With DFT-PBEsol, we obtain for CsKSe (R-3m) a calculated Eg^dir of 2.152 eV.

Calculations on RhBaAsO₆ (P312) with optPBE-vdW yield a lowest zone-centre optic mode frequency (negative when imaginary) of 90.67 cm⁻¹.

With DFT-r2SCAN, we obtain for Nd2PtCu (Amm2) an E_f of -0.72 eV atom⁻¹.

With HSE06+D3(BJ), we obtain for C₂ClNO (P-1) (at 3 GPa) (remark: without LO-TO splitting) an ω_max(Γ) of 2376 cm⁻¹.

Calculations on MgTe (R-3m) (-3% uniaxial strain along [11-20], other dimensions held) with rev-vdW-DF2 yield an E_strain of 5.029 meV atom⁻¹ and an axial stress under uniaxial loading (tensile positive) of -1.635 GPa.

With DFT-HSE06, we obtain for ordered Ac₂Se₁.₅S₀.₅Te (Cm) (uniaxial [010] strain of +1%) a calculated Eg^dir of 3.032 eV.

Calculations on PdNi4Zn5 (P4/mmm) with MACE-MPA-0 (machine-learned potential) (remark: doubtful: it relaxed to a cell whose proportions differ from the given one's by over 8%) yield an E_f of -0.30 eV atom⁻¹.

With DFT (LDA), we obtain for V₃Nb₃C₂N₄ (P3m1) a DOS within ~0.4 eV of EF of 0.562 states/eV per atom.

With LDA (VWN), we obtain for CoNiMn2 (P4/mmm) a DOS within ~0.4 eV of EF of 0.922 states/eV per atom, a spin polarisation near the Fermi level of 25.67 % and a maximum spin magnetic moment on a single atom of 3.126 μ_B.

Calculations on Tl₂SrPbBr₆ (thallium strontium lead bromide) (R3) with SevenNet-l3i5 (machine-learned potential) yield a ΘD (elastic) of 99.10 K.

Calculations on PtZrSSe₃ (P3m1) (biaxially strained by +2.25% in the (0001) plane, cell otherwise fixed) with HISS+SOC yield a calculated band gap Eg of 0.91 eV.

Calculations on BC8 Si with DFT-r2SCAN (remark: without LO-TO splitting) yield an ω_max(Γ) of 462 cm⁻¹. When Si (Fd-3m) is measured, the highest zone-centre phonon is 520 cm⁻¹ (Raman scattering).

With HISS, we obtain for Y₂Se₃ (yttrium selenide) (P2₁/m) a calculated Eg^dir of 2.368 eV.

Calculations on stannite HgCu₂SiTe₄ (I-42m) (uniaxial [100] strain of +1.6%) with evGW0@r2SCAN yield a calculated band gap Eg of 0.42 eV.

With DFT-HSE06, we obtain for NbAg₂Au₂ intermetallic (Cm) a DOS within ~0.4 eV of EF of 0.557 states/eV per atom, a VRH shear modulus G of 36.49 GPa, a Young's modulus (Voigt–Reuss–Hill average) of 100.9 GPa, a highest zone-center phonon frequency of the computed cell of 182.3 cm⁻¹, an E_mix (ref. NbAu₄ and NbAg₄, both I4/m) of -53.94 meV atom⁻¹ and a polycrystalline Poisson's ratio ν (Hill average) of 0.383.

Calculations on ordered Sc₄ZrZn₀.₅Hg₀.₅ (I4/mmm) with DFT-HSE06 yield a DOS within ~0.4 eV of EF of 0.961 states/eV per atom.